Calculated properties

A surface O atom (bonded to Si, and to Si of the adsorbate; 0.8 Å below the adsorbate-free surface's top heavy atom) beside reacted Si(nPr)Cl3 (split into C3H7Cl2Si (on O) and Cl (on Si)) on dehydrated amorphous SiO2 surface exposing strained silicon atoms and bearing 1.4 free OH groups per square nanometer (coverage = 0.69/nm2) was studied in PBEsol ΔSCF on r²SCAN+rVV10 geometries (remark: its lab check passed, but had no case like this; one small patch, and a learned potential made the glass; the surface is metastable, as it has a lower form; other products may be lower), where its oxygen 1s ionisation energy referred to the adsorbate-free surface's vacuum level after calibration against a single measured line equals 538.00 eV and its ΔEB(O 1s) relative to the substrate line equals -0.18 eV.